Simulation summary

1. Sn at the Σ3 (111)[11̄0] symmetric tilt grain boundary in bcc W, substitutional (W replaced), solute loading 1.44 atoms per nm²: r²SCAN closest Sn-W approach 2.93 angstrom, net atomic charge of the Sn solute from Bader analysis 0.01 e, segregation-induced normal expansion of the grain boundary, relative to the undecorated boundary 0.05 angstrom